Simulation summary

Within r2SCAN+rVV10, K5Ir8B8 (I4/mmm) is found to have a formation energy of -0.26 eV/atom.